First-principles data

We ran GAM on Sr2HfPtO6 (C2/m, No. 12) ((001)-plane biaxial strain: -1.5%) and found that its ⟨ε∞⟩ is 5.506 and its mean long-wavelength refractive index is 2.346. We ran DFT (PBEsol) on In5AlP6 (P-4m2, No. 115) (remark: doubtful) and found that its ⟨ε∞⟩ is 10.69, its orientation-averaged phonon thermal conductivity at 300 K is 28.57 W/(m K), its κ_lat ⊥ c at 300 K is 32.38 W/(m K), its c-axis κ_lat at 300 K is 20.96 W/(m K), its average κL at 300 K (isotopically pure) is 28.69 W/(m K) and its mean long-wavelength refractive index is 3.270.